Simulation summary

At the HSE06 level, B5EuF3O7 (Cmc21) shows a calculated minimum direct energy gap of 4.00 eV.